With r2SCAN on r2SCAN+rVV10 geometries, we obtain for a C atom (in C14H17Ru; bonded to 3 H and C) of the adsorbed product of the step Ru(EtCp)2 → C14H17Ru* + H* (Ru(EtCp)2 dissociates at a C-H bond of an ethyl's CH3) on bare Ru(0001) surface (adsorbed at a surface density of 0.99 × 10¹⁴ per cm²) (remark: the product may have lower forms; the hole is probably overscreened in this small cell; a charge-transfer final state, so the main line may lie higher) a net Bader charge of the core-ionized carbon atom, core-hole charge included of -1.12 e and a change in adsorbate Bader electron population from the ground state to the core-hole state (overestimates electron transfer) of 0.64.
Calculations on a C atom (in C12H15HfS; bonded to H, 2 C and Hf; one of 8 alike) of the adsorbed product of the step O-Hf(MeCp)2(OMe)* + H2S → O-Hf(MeCp)2(SH)* + MeOH (earlier: Hf(MeCp)2Me(OMe) binds at O-H and loses Me as CH4) on α-cristobalite SiO2(101) with 4.9 single silanols per nm² (coverage 0.61 per nm²) with r2SCAN on r2SCAN+rVV10 geometries (remark: the product may have lower forms) yield an atoms-in-molecules (AIM) charge on C in the ground state of -0.22 e, a net Bader charge of the core-ionized carbon atom, core-hole charge included of -1.29 e, a change in adsorbate Bader electron population from the ground state to the core-hole state (overestimates electron transfer) of 0.08 and a spread of initial-state C 1s binding-energy shifts over like sites (maximum minus minimum) of 0.33 eV.
Calculations on a C atom (bonded to 3 H and Al; one of 3 alike) of intact adsorbed AlMe3 on β-Si3N4(0001) with 6.0 NH2 and 6.0 NH per nm² (coverage 0.67 per nm²) with r2SCAN on r2SCAN+rVV10 geometries yield an atoms-in-molecules (AIM) charge on C in the ground state of -0.66 e, a net Bader charge of the core-ionized carbon atom, core-hole charge included of -1.35 e, a change in adsorbate Bader electron population from the ground state to the core-hole state (overestimates electron transfer) of 0.07 and a spread of initial-state C 1s binding-energy shifts over like sites (maximum minus minimum) of 0.16 eV.
Calculations on a C atom (in CO2; bonded to 2 O, and to Si of the surface) of reacted CO2 (inserted into a surface Si-Si bond) on Si(100)-(2×1), with one H on each dimer atom (coverage 0.85 per nm²) with r2SCAN on r2SCAN+rVV10 geometries (remark: other products may be lower; less sure, as electrons probably drifted into a level that the hole pulls down) yield a net Bader charge of the core-ionized carbon atom, core-hole charge included of 0.25 e and a change in adsorbate Bader electron population from the ground state to the core-hole state (overestimates electron transfer) of 0.54.
Calculations on a C atom (bonded to 3 H and C) of intact adsorbed acetic acid on 0.5 ML O(3-fold hollow)/Mo(110)-(2×1) (adsorbed at a surface density of 0.89 × 10¹⁴ per cm²) with r2SCAN on r2SCAN+rVV10 geometries yield an atoms-in-molecules (AIM) charge on C in the ground state of -0.02 e, a net Bader charge of the core-ionized carbon atom, core-hole charge included of -1.12 e and a change in adsorbate Bader electron population from the ground state to the core-hole state (overestimates electron transfer) of 0.51.
With r2SCAN on r2SCAN+rVV10 geometries, we obtain for a C atom (bonded to 2 O, and to O and Hf of the surface) of intact adsorbed CO2 on hydroxylated monoclinic HfO2(-111), with 2.3 terminal OH and 2.3 bridging OH per nm² (coverage 0.76 per nm²) (remark: at best metastable, as a reacted form is lower; less sure, as electrons probably drifted into a level that the hole pulls down) a net Bader charge of the core-ionized carbon atom, core-hole charge included of 0.94 e and a change in adsorbate Bader electron population from the ground state to the core-hole state (overestimates electron transfer) of 0.81.